Calculated properties

* Al3BN4 (Cm), (010) surface: r2SCAN meta-GGA ionisation energy 5.46 eV
* monoclinic strontium orthosilicate: G0W0 from r²SCAN computed Eg (G0W0) 7.59 eV
* Ir2SbO6 (C2/m): r²SCAN+rVV10 E_form -1.02 eV per atom
* MnNi₄Al₃ (Im3̄m): r2SCAN meta-GGA calculated density 6.51 g/cm3, energy relative to the most stable decomposition products 22 meV/atom, cohesive energy (E_coh) 4.64 eV per atom, total density of states (TDOS) at EF 0.37 per eV per atom
* Mn₂CoGe (Imm2): r2SCAN meta-GGA V/N 13.1 Å³/atom
* YZr4N5 (Immm), (011) surface: r2SCAN meta-GGA electron work function 2.39 eV
* barium aluminate (Pnma): r2SCAN meta-GGA elastic shear modulus 72 GPa, modulus of elasticity 178 GPa
* Nd3CuGe3 (C2/m): r2SCAN meta-GGA (remark: 4f moments left out) net magnetization 0.00 μ_B/atom
* C15 ZrW₂: r2SCAN meta-GGA calculated density 13.72 g/cm3, energy relative to the most stable decomposition products -135 meV/atom, cohesive energy (E_coh) 7.34 eV per atom, total density of states (TDOS) at EF 0.39 per eV per atom; vs observed: density 14.31 g/cm³ (Cu2Mg type)
* ScIn₂ (Cmmm): r2SCAN meta-GGA V/N 22.6 Å³/atom
* cubic barium stannate: derived from a search for surface states (r²SCAN) semi-local surface gap normalised to the bulk value, Eg,surf/Eg,bulk 36 %
* NdYTe2 (R3m): r²SCAN+rVV10 particle elongation (Gibbs–Wulff construction) 1.03, flatness of the equilibrium crystal shape 1, average surface energy γ_avg of the Wulff particle 0.79 J m⁻², energy of formation for a particle 5 nanometres in size -1.441 eV per atom